Calculated properties

[r2SCAN+rVV10//rev-vdW-DF2] the reaction cyclo[C(CHCH)CHCHCHCHCH]* → cyclo[C(CHC)CHCHCHCHCH]* + H* on Ru(0001) (remark: the same calculation in rev-vdW-DF2 missed its lab check): activation barrier relative to the adsorbed reactant = 0.35 eV